Computed values

Formula & System & Method & Remark & Result \\
\hline
amorphous Si$_{3}$N$_{4}$ with F and NH surface densities of 4.3 and 4.3 nm⁻², respectively & reaction Mo(CO)6 → Mo(CO)5* + CO, 1.16 nm² cell & r²SCAN+rVV10 & its edge-sharing tetrahedra may be unusually reactive; one patch of a glass that a learned potential made; the slab has a lower form & newly formed Mo-N bond length in the product 2.48 Å \\
breakdown of Co(CH$_{2}$CHCH)(CO)$_{3}$ already adsorbed on Al/Co-terminated CoAl(110) into Co(CO)$_{3}$* and CH$_{2}$CHCH* & - & rev-vdW-DF2 & this method puts whole depositions too far uphill; the program warned about an electronic state & surface reaction energy ΔE, each adsorbate in its own cell -0.07 eV \\